First-principles data

| crystal | symmetry | case | theory | remark | result |
|---|---|---|---|---|---|
| a-InGaZnO (In:Ga:Zn = 2:1:1) | - | In atom (bonded to 4 O and 2 H; to 5 O without the defect; 1.84 Å from the defect) at an O vacancy holding two H (charge 0; as two H on metals; the missing O was bonded to 1 In, 1 Ga and 2 Zn; nearest metals In at 1.9 Å, Ga at 2.0 Å, Zn at 2.1 Å, Zn at 2.2 Å and Zn at 3.6 Å) | LAK on r2SCAN geometries | such values missed their lab check, which had only other elements; a learned potential made the glass | quadrupole coupling C_Q of ¹¹⁵In -216 MHz |
| hafnia | Pca2_1 | (H_i–N_O) defect complex, q = -2, 4-coordinate O site, point group C1 | HSE06 at r2SCAN's lattice | - | mean distance from H to 2 Hf neighbours (for the defect's H) 1.991 Å; mean distance from N to 4 Hf neighbours (for the defect's N) 2.119 Å |